Computed values

Compound & Space group & System & Theory & Remark & M_tot per cell [μB] & Highest spin magnetic moment among all atomic sites [μB] \\
\hline
Cd2SeTe2Zn & P3m1 & Br incorporated on the Se sublattice (next to 3 Cd and 1 Zn), substitution level 1/6 & r2SCAN & doubtful & 0.387 & 0.026 \\
ordered Sn0.5Ge0.5O2 & Cmmm & Al incorporated on the Sn sublattice, Al doping level: 25% & LDA & doubtful & 0.173 & 0.021 \\
orthorhombic Ba2O4Si & - & Nb incorporated on the Si sublattice, substitution level 1/4 & vdW-DF-cx & - & 0.999 & 0.466 \\
BBaF2GaO3 & P6_3/m & Zn incorporated on the Ga sublattice, substitution level 1/6 & r2SCAN+D3(BJ) & - & 1 & 0.125 \\